{"compound": "Be2HgCd2Te5", "space_group": "R3m, rhombohedral", "method": "SevenNet-0+D3(BJ) (machine-learned potential)", "elastic stiffness constant C44 [GPa]": 6.35, "ν_VRH": 0.400, "speed of sound (longitudinal, polycrystalline) [km s⁻¹]": 3.091, "transverse acoustic velocity vT in polycrystalline form [km s⁻¹]": 1.261, "elastic Debye temperature θD [K]": 138.4}
{"compound": "Zn2BeMgS4", "space_group": "P3m1, trigonal", "method": "SevenNet-0 (machine-learned potential)", "elastic stiffness constant C44 [GPa]": 22.10, "ν_VRH": 0.323, "speed of sound (longitudinal, polycrystalline) [km s⁻¹]": 5.744, "transverse acoustic velocity vT in polycrystalline form [km s⁻¹]": 2.934, "elastic Debye temperature θD [K]": 363.4}
{"compound": "In5AuY", "space_group": "P4/mmm, tetragonal", "method": "PET-OMAD-S (machine-learned potential)", "elastic stiffness constant C44 [GPa]": 13.60, "ν_VRH": 0.393, "speed of sound (longitudinal, polycrystalline) [km s⁻¹]": 3.087, "transverse acoustic velocity vT in polycrystalline form [km s⁻¹]": 1.298, "elastic Debye temperature θD [K]": 152.0}
{"compound": "BaLaNi2P2", "space_group": "P-3m1", "method": "SevenNet-l3i5 (machine-learned potential)", "elastic stiffness constant C44 [GPa]": 35.56, "ν_VRH": 0.336, "speed of sound (longitudinal, polycrystalline) [km s⁻¹]": 4.847, "transverse acoustic velocity vT in polycrystalline form [km s⁻¹]": 2.411, "elastic Debye temperature θD [K]": 292.9}
{"compound": "In3AlBi4", "space_group": "R3m", "method": "PET-OMAD-S (machine-learned potential)", "elastic stiffness constant C44 [GPa]": 14.54, "ν_VRH": 0.306, "speed of sound (longitudinal, polycrystalline) [km s⁻¹]": 2.889, "transverse acoustic velocity vT in polycrystalline form [km s⁻¹]": 1.527, "elastic Debye temperature θD [K]": 153.4}
{"compound": "Ti2MgC", "space_group": "R3m, rhombohedral", "method": "MACE-MPA-0 (machine-learned potential)", "elastic stiffness constant C44 [GPa]": 34.15, "ν_VRH": 0.321}
{"compound": "delta-WN", "space_group": "P-6m2, hexagonal", "method": "PET-OMAD-S (machine-learned potential)", "elastic stiffness constant C44 [GPa]": 76.83, "ν_VRH": 0.354, "speed of sound (longitudinal, polycrystalline) [km s⁻¹]": 5.635, "transverse acoustic velocity vT in polycrystalline form [km s⁻¹]": 2.681, "elastic Debye temperature θD [K]": 415.3}
{"compound": "Al2CuV", "space_group": "P4/mmm, tetragonal", "method": "PET-OMAD-S (machine-learned potential)", "elastic stiffness constant C44 [GPa]": 92.18, "ν_VRH": 0.234, "speed of sound (longitudinal, polycrystalline) [km s⁻¹]": 6.798, "transverse acoustic velocity vT in polycrystalline form [km s⁻¹]": 4.006, "elastic Debye temperature θD [K]": 556.9}
{"compound": "PbSn4S5", "space_group": "R-3m", "method": "PET-OMat-S (machine-learned potential)", "elastic stiffness constant C44 [GPa]": 42.74, "ν_VRH": 0.295, "speed of sound (longitudinal, polycrystalline) [km s⁻¹]": 3.986, "transverse acoustic velocity vT in polycrystalline form [km s⁻¹]": 2.150, "elastic Debye temperature θD [K]": 243.1}
{"compound": "ordered ZnS0.2Se0.6Te0.2", "space_group": "R3m, rhombohedral", "method": "Stillinger-Weber (force field)", "elastic stiffness constant C44 [GPa]": 26.87, "ν_VRH": 0.319, "speed of sound (longitudinal, polycrystalline) [km s⁻¹]": 4.944, "transverse acoustic velocity vT in polycrystalline form [km s⁻¹]": 2.548, "elastic Debye temperature θD [K]": 296.5}
{"compound": "ordered CsLiTe0.75Se0.25", "space_group": "I4mm, tetragonal", "method": "PET-MAD-S 1.6 (machine-learned potential)", "elastic stiffness constant C44 [GPa]": 7.63, "ν_VRH": 0.249, "speed of sound (longitudinal, polycrystalline) [km s⁻¹]": 2.713, "transverse acoustic velocity vT in polycrystalline form [km s⁻¹]": 1.569, "elastic Debye temperature θD [K]": 160.7}
{"compound": "AlZn2Sc3", "space_group": "P-3m1, trigonal", "method": "PET-MAD-S 1.6 (machine-learned potential)", "elastic stiffness constant C44 [GPa]": 40.01, "ν_VRH": 0.246, "speed of sound (longitudinal, polycrystalline) [km s⁻¹]": 5.554, "transverse acoustic velocity vT in polycrystalline form [km s⁻¹]": 3.223, "elastic Debye temperature θD [K]": 400.4}
{"compound": "W2IrNi", "space_group": "P4/mmm", "method": "PET-OMat-S (machine-learned potential)", "elastic stiffness constant C44 [GPa]": 174.8, "ν_VRH": 0.302, "speed of sound (longitudinal, polycrystalline) [km s⁻¹]": 5.022, "transverse acoustic velocity vT in polycrystalline form [km s⁻¹]": 2.675, "elastic Debye temperature θD [K]": 366.4}
{"compound": "Sr2NiCuAs2", "space_group": "P-6m2", "method": "SevenNet-l3i5 (machine-learned potential)", "elastic stiffness constant C44 [GPa]": 26.24, "ν_VRH": 0.285, "speed of sound (longitudinal, polycrystalline) [km s⁻¹]": 4.201, "transverse acoustic velocity vT in polycrystalline form [km s⁻¹]": 2.304, "elastic Debye temperature θD [K]": 272.0}
{"compound": "V3Zr3C2N4", "space_group": "P3m1, trigonal", "method": "MACE-MPA-0 (machine-learned potential)", "elastic stiffness constant C44 [GPa]": 140.5, "ν_VRH": 0.287, "speed of sound (longitudinal, polycrystalline) [km s⁻¹]": 7.854, "transverse acoustic velocity vT in polycrystalline form [km s⁻¹]": 4.294, "elastic Debye temperature θD [K]": 647.4}
{"compound": "Cs4FrHBr4", "space_group": "I4/m, tetragonal", "method": "PBEsol", "elastic stiffness constant C44 [GPa]": 3.19, "maximum zone-centre phonon frequency ω_max of the modelled cell [cm^-1]": 399.5, "ν_VRH": 0.278, "speed of sound (longitudinal, polycrystalline) [km s⁻¹]": 2.148, "transverse acoustic velocity vT in polycrystalline form [km s⁻¹]": 1.192, "elastic Debye temperature θD [K]": 111.5}
{"compound": "Sc2C", "space_group": "R-3m, rhombohedral", "method": "PET-OMAD-S (machine-learned potential)", "elastic stiffness constant C44 [GPa]": 11.39, "ν_VRH": 0.308, "speed of sound (longitudinal, polycrystalline) [km s⁻¹]": 5.748, "transverse acoustic velocity vT in polycrystalline form [km s⁻¹]": 3.026, "elastic Debye temperature θD [K]": 390.1}
{"compound": "BeAg2SiO4", "space_group": "I-4", "method": "MACE-MPA-0 (machine-learned potential)", "elastic stiffness constant C44 [GPa]": 41.11, "ν_VRH": 0.353, "speed of sound (longitudinal, polycrystalline) [km s⁻¹]": 5.411, "transverse acoustic velocity vT in polycrystalline form [km s⁻¹]": 2.579, "elastic Debye temperature θD [K]": 382.6}
{"compound": "ZrCu2Ge", "space_group": "P63/mmc", "method": "MACE-MPA-0 (machine-learned potential)", "elastic stiffness constant C44 [GPa]": 55.04, "ν_VRH": 0.364, "speed of sound (longitudinal, polycrystalline) [km s⁻¹]": 4.992, "transverse acoustic velocity vT in polycrystalline form [km s⁻¹]": 2.306, "elastic Debye temperature θD [K]": 310.8}
{"compound": "KCs2OCl", "space_group": "P4/mmm, tetragonal", "method": "SevenNet-l3i5 (machine-learned potential)", "elastic stiffness constant C44 [GPa]": 5.34, "ν_VRH": 0.315, "speed of sound (longitudinal, polycrystalline) [km s⁻¹]": 2.682, "transverse acoustic velocity vT in polycrystalline form [km s⁻¹]": 1.395, "elastic Debye temperature θD [K]": 140.2}
{"compound": "CaCuSi2", "space_group": "P63/mmc", "method": "PBEsol", "elastic stiffness constant C44 [GPa]": 38.70, "ν_VRH": 0.313, "speed of sound (longitudinal, polycrystalline) [km s⁻¹]": 5.654, "transverse acoustic velocity vT in polycrystalline form [km s⁻¹]": 2.951, "elastic Debye temperature θD [K]": 375.9}
{"compound": "ZnAu2AlBa", "space_group": "I-4m2, tetragonal", "method": "MACE-MPA-0 (machine-learned potential)", "elastic stiffness constant C44 [GPa]": 29.02, "ν_VRH": 0.331, "speed of sound (longitudinal, polycrystalline) [km s⁻¹]": 2.913, "transverse acoustic velocity vT in polycrystalline form [km s⁻¹]": 1.463, "elastic Debye temperature θD [K]": 170.1}
{"compound": "ordered Hg0.4Zn0.6S0.2Se0.8", "space_group": "R3m, rhombohedral", "method": "Stillinger-Weber (force field)", "elastic stiffness constant C44 [GPa]": 21.64, "ν_VRH": 0.324, "speed of sound (longitudinal, polycrystalline) [km s⁻¹]": 3.904, "transverse acoustic velocity vT in polycrystalline form [km s⁻¹]": 1.994, "elastic Debye temperature θD [K]": 229.7}
{"compound": "In5GaP4As2", "space_group": "P3m1", "method": "PET-MAD-S 1.6 (machine-learned potential)", "elastic stiffness constant C44 [GPa]": 26.52, "ν_VRH": 0.294, "empirical-model Hv [GPa]": 4.538, "speed of sound (longitudinal, polycrystalline) [km s⁻¹]": 4.567, "transverse acoustic velocity vT in polycrystalline form [km s⁻¹]": 2.465, "elastic Debye temperature θD [K]": 277.7}
{"compound": "Ru3Nb2Sc", "space_group": "P4/mmm, tetragonal", "method": "PBEsol", "elastic stiffness constant C44 [GPa]": 76.70, "direction-averaged Drude plasma frequency [eV]": 3.927, "ħω_p,ab [eV]": 4.439, "bare c-axis plasma frequency ωp,c [eV]": 2.616, "direction-averaged ρλ [10⁻¹⁶ Ω m²]": 12.94, "ρλ perpendicular to the c-axis [10⁻¹⁶ Ω m²]": 10.12}
{"compound": "Hg4SeTe3", "space_group": "P3m1", "method": "Stillinger-Weber (force field)", "elastic stiffness constant C44 [GPa]": 13.72, "ν_VRH": 0.346, "speed of sound (longitudinal, polycrystalline) [km s⁻¹]": 2.820, "transverse acoustic velocity vT in polycrystalline form [km s⁻¹]": 1.369, "elastic Debye temperature θD [K]": 143.8}
{"compound": "ZnNb2", "space_group": "P4/nmm, tetragonal", "method": "MACE-MPA-0 (machine-learned potential)", "elastic stiffness constant C44 [GPa]": 30.83, "ν_VRH": 0.374, "speed of sound (longitudinal, polycrystalline) [km s⁻¹]": 4.828, "transverse acoustic velocity vT in polycrystalline form [km s⁻¹]": 2.165, "elastic Debye temperature θD [K]": 281.4}
{"compound": "MnCN2", "space_group": "P-6m2, hexagonal", "method": "PBEsol", "elastic stiffness constant C44 [GPa]": 13.47, "maximum zone-centre phonon frequency ω_max of the modelled cell [cm^-1]": 2175, "largest local magnetic moment (spin contribution) [Bohr magnetons]": 4.144, "ν_VRH": 0.354, "speed of sound (longitudinal, polycrystalline) [km s⁻¹]": 6.293, "transverse acoustic velocity vT in polycrystalline form [km s⁻¹]": 2.990}
{"compound": "ordered AgSn0.5Ge0.5Br3", "space_group": "R3, rhombohedral", "method": "PET-MAD-S 1.6+D3(BJ) (machine-learned potential)", "elastic stiffness constant C44 [GPa]": 3.55, "ν_VRH": 0.409, "speed of sound (longitudinal, polycrystalline) [km s⁻¹]": 1.985, "transverse acoustic velocity vT in polycrystalline form [km s⁻¹]": 0.777, "elastic Debye temperature θD [K]": 83.52}
{"compound": "tetragonal zircon VBiO4", "space_group": "I4_1/amd, tetragonal", "method": "r2SCAN", "elastic stiffness constant C44 [GPa]": 36.99, "ν_VRH": 0.363, "speed of sound (longitudinal, polycrystalline) [km s⁻¹]": 5.306, "transverse acoustic velocity vT in polycrystalline form [km s⁻¹]": 2.458, "elastic Debye temperature θD [K]": 339.1}
{"compound": "WZrN", "space_group": "P31m, trigonal", "method": "MACE-MPA-0 (machine-learned potential)", "elastic stiffness constant C44 [GPa]": 79.46, "ν_VRH": 0.340, "speed of sound (longitudinal, polycrystalline) [km s⁻¹]": 4.865, "transverse acoustic velocity vT in polycrystalline form [km s⁻¹]": 2.393, "elastic Debye temperature θD [K]": 331.5}
{"compound": "ordered AuMg0.5Zn0.5", "space_group": "P4/mmm, tetragonal", "method": "MACE-MPA-0 (machine-learned potential)", "elastic stiffness constant C44 [GPa]": 41.75, "ν_VRH": 0.391}